Simulation summary

According to BEEF-vdW, a neutral H vacancy (V$_{H}$) (12-fold site) in tetragonal Sr$_2$PtH$_4$ [#139] (supercell size: 35 atoms, reference: pure elements) (remark: doubtful: it includes the strain energy of another functional's geometry) has a defect formation energy of 0.46 eV.
According to r2SCAN, neutral Rb on the Na site (Rb$_{Na}$) in monoclinic RbNaCuP [#11] (supercell size: 32 atoms, reference: pure elements) has a defect formation energy of 0.32 eV.
At the PET-OMat-S (machine-learned potential) level, neutral N on the P site (N$_{P}$) in trigonal In$_4$N$_2$PAs [#156] (supercell size: 32 atoms, reference: pure elements) shows a defect formation energy of 0.40 eV.
At the MACE-MPA-0 (machine-learned potential) level, neutral Mg on the Sc site (Mg$_{Sc}$) in rhombohedral SrMg$_2$ScAu$_4$ [#166] (supercell size: 32 atoms, reference: pure elements) shows a defect formation energy of 0.64 eV.
At the r²SCAN+rVV10+SOC level, a neutral Sn interstitial in ZrSn3SSe7 [P1] (24-atom cell, from the pure elements) (remark: doubtful: it includes the strain energy of another functional's geometry) shows a defect formation energy of -0.02 eV.
According to r²SCAN+D3(BJ), a neutral Zn-on-Nb antisite in TiNbPdZn [P4mm] (32-atom cell, from the pure elements) has a defect formation energy of 0.06 eV.
At the PBEsol level, a neutral Ga vacancy in CaAu6Ga2 [P-31m] (27-atom cell, from the pure elements) shows a defect formation energy of 1.18 eV.
At the HSE06 level, a neutral Ga vacancy (V$_{Ga}$) (site 1 of 3) in tetragonal Sr$_2$Zn$_3$Ga$_4$Si [#115] (supercell size: 30 atoms, reference: pure elements) (remark: doubtful: it includes the strain energy of another functional's geometry) shows a defect formation energy of 1.18 eV.
At the PBEsol level, a neutral Cl vacancy (V$_{Cl}$) in trigonal TlHgInCl$_6$ [#149] (supercell size: 27 atoms, reference: pure elements) shows a defect formation energy of 2.44 eV.
At the r2SCAN level, a neutral O interstitial (O$_{i}$) in tetragonal ordered Hf$_{0.875}$Ti$_{0.125}$C [#123] (supercell size: 32 atoms, reference: pure elements) shows a defect formation energy of 0.60 eV.
According to r²SCAN+D3(BJ), a neutral P vacancy in InAl3N3P [Pm] (32-atom cell, from the pure elements) has a defect formation energy of 3.11 eV.
At the r2SCAN level, a neutral germanium antisite on the ruthenium site in CeRu2Ge2 [I4/mmm, tetragonal] (vs. pure elements, 25 atoms/cell) (remark: doubtful: it includes the strain energy of another functional's geometry) shows a defect formation energy of 2.15 eV.
At the MACE-MPA-0+D3(BJ) (machine-learned potential) level, a neutral H interstitial (H$_{i}$) in rhombohedral VCoSi [#166] (supercell size: 24 atoms, reference: pure elements) shows a defect formation energy of -0.18 eV.
At the PBEsol level, a neutral Mo vacancy in NbWMo2Si8 [I4/mmm] (24-atom cell, from the pure elements) shows a defect formation energy of 4.27 eV.
At the r2SCAN level, a neutral Au vacancy (V$_{Au}$) in monoclinic BaScAuS$_3$ [#11] (supercell size: 48 atoms, reference: pure elements) shows a defect formation energy of -0.61 eV.
At the r²SCAN+SOC level, a neutral Ta vacancy (V$_{Ta}$) (next to 2 Al and 12 Ta) in tetragonal Ta$_8$Al [#139] (27-atom simulation cell, Al-rich chemical potentials) (remark: doubtful: it includes the strain energy of another functional's geometry) shows a defect formation energy of 2.81 eV.